WSb2O6 (Pc) by DFT-r2SCAN -> magnetic moment per atom 0.0 μB/atom
B3O6Y (P-1) by r²SCAN+rVV10 -> magnetic moment per atom 0.0 μB/atom
BeO4Rb2Si (P6_3mc) by DFT-r2SCAN -> magnetic moment per atom 0.0 μB/atom
Bi3Pt4Sb5 (Pm) by DFT-r2SCAN -> magnetic moment per atom 0.0 μB/atom
Ca2ZnTiO5 (Pnma) by r²SCAN+rVV10 -> magnetic moment per atom 0.0 μB/atom
CeCo2P2 (P4/nmm) by DFT-r2SCAN (remark: the magnetic order is undecided) -> magnetic moment per atom 0.0 μB/atom
F47GaOPt8Sr7 (P1) by r²SCAN0 -> magnetic moment per atom 0.0 μB/atom
Ge2IrNi (P2_1) by r²SCAN+rVV10 -> magnetic moment per atom 0.0 μB/atom
Sc7In3S12 (P21/m) by r²SCAN+rVV10 -> magnetic moment per atom 0.0 μB/atom
Sr16Ti7IrO31F (P4mm) by r²SCANh -> magnetic moment per atom 0.0 μB/atom
NSc10Sn6 (P-31m) by DFT-r2SCAN -> magnetic moment per atom 0.0 μB/atom
AsGa3InSb3 (R3m) by r²SCAN+rVV10 -> magnetic moment per atom 0.0 μB/atom
Cs3RbTe (Pm-3m) by r²SCAN+rVV10 -> magnetic moment per atom 0.0 μB/atom
ZnGa7Al7PbAs16 (C2) by DFT-HSE06 -> magnetic moment per atom 0.0 μB/atom
Sn3WTeSe4 (Pc) by HSE06+D3 -> magnetic moment per atom 0.0 μB/atom
pyrochlore O7Sn2Ta2 by r²SCAN+rVV10 -> magnetic moment per atom 0.0 μB/atom
N6RbSc2Ti3 (P2_1/m) by DFT-r2SCAN -> magnetic moment per atom 0.0 μB/atom
C3HfTa2 (C2/m) by DFT-r2SCAN -> magnetic moment per atom 0.0 μB/atom
Sr5Ir2O9 (P321) by DFT-r2SCAN -> magnetic moment per atom 0.0 μB/atom
Lu3ThV4O12 (Pm) by DFT-r2SCAN -> magnetic moment per atom 0.0 μB/atom
BaO7Te2 (P2_12_12_1) by DFT-r2SCAN -> magnetic moment per atom 0.0 μB/atom
MgN4Si2Zn (Pc) by DFT-HSE06 -> magnetic moment per atom 0.0 μB/atom
Fe3MnPu4Si4 (P-42m) by DFT-r2SCAN -> magnetic moment per atom 2.6 μB/atom
Ge2PSi9Zr6 (P-1) by DFT-r2SCAN -> magnetic moment per atom 0.0 μB/atom